Calculated properties

compound  symmetry  case  theory  result  expt.
Ag  Im-3m  at 5 GPa  LDA  DOS near EF (about ±0.2 eV) 0.263 states/eV per atom; avg. Fermi velocity vF 14.19 10⁵ m/s  -
GeHfS2Te2  P-3m1  -  LDA  DOS near EF (about ±0.2 eV) 0.310 states/eV per atom  -
La3IrNi2Pb3  P-62m  biaxially strained by -0.75% in the (0001) plane  BLYP  DOS near EF (about ±0.2 eV) 0.514 states/eV per atom  -
CoWP2  P6_3/mmc  -  SOGGA11  DOS near EF (about ±0.2 eV) 0.533 states/eV per atom  -
PbGeSi  P-3m1  -  MS2  DOS near EF (about ±0.2 eV) 0.440 states/eV per atom  -
ordered W0.5Mo0.5Ni  P4/mmm  in the WMoRu2 lattice  LDA  DOS near EF (about ±0.2 eV) 1.083 states/eV per atom; avg. Fermi velocity vF 3.347 10⁵ m/s  -
Zr2Fe2In  P4/mbm  -  r2SCAN  DOS near EF (about ±0.2 eV) 0.652 states/eV per atom; spin polarisation near the Fermi level -0.97 %; largest single-site spin moment (m_max) 2.323 μ_B  -
Ni5In3  Cmmm  biaxially strained by -1.6% in the (010) plane  r2SCAN  DOS near EF (about ±0.2 eV) 0.569 states/eV per atom; E_strained − E_unstrained 4.593 meV/atom; mean in-plane stress (negative in compression) -3.457 GPa  -
TiNbSb  P4/nmm  -  HISS  DOS near EF (about ±0.2 eV) 0.348 states/eV per atom  -
Pt2Ni2GeSi3  Pm  -  PBEsol  DOS near EF (about ±0.2 eV) 0.262 states/eV per atom  -
Be2SnGeBi4  I-4  -  SCAN  DOS near EF (about ±0.2 eV) 0.082 states/eV per atom  -
Mn3Pt  Pm-3n  -  PBEsol  DOS near EF (about ±0.2 eV) 1.445 states/eV per atom; spin polarisation near the Fermi level 16.01 %; largest single-site spin moment (m_max) 0.511 μ_B  Mn3Pt (phase not stated): ordered moment 3 μB (for Mn, triangular structure, neutron diffraction)
cadmium nitride  P-3m1  -  LDA  DOS near EF (about ±0.2 eV) 0.096 states/eV per atom  -
Co2AgCuAl6  P3m1  at 6 gigapascals  LDA  DOS near EF (about ±0.2 eV) 0.347 states/eV per atom  -
TaPt3  Pm-3m  +2% biaxial strain in the (110) plane, other dimensions held  LAK  DOS near EF (about ±0.2 eV) 1.210 states/eV per atom; avg. Fermi velocity vF 2.534 10⁵ m/s  -
Sc2PdZn  Fm-3m  -  LDA (VWN)  DOS near EF (about ±0.2 eV) 0.655 states/eV per atom; avg. Fermi velocity vF 4.345 10⁵ m/s  -